Q: What does r2SCAN give for a Zn atom (bonded to 5 O; 3.77 Å from the defect) at an O vacancy (charge 0; the missing O was bonded to 1 Ga and 3 Zn; nearest metals Zn at 1.7 Å, Ga at 1.8 Å, Zn at 2.2 Å, Zn at 3.3 Å and Zn at 3.5 Å) in reduced-density amorphous InGaZnO4 (ρ = 5.53 g cm⁻³) (remark: not checked against measurements; a learned potential made the glass; with the core hole its sign may differ)?
A: The initial-state Zn 1s binding energy relative to the average for zinc in the defect-free film is -0.25 eV and the initial-state ΔBE(Zn 1s) vs. the same atom without the defect is 0.04 eV.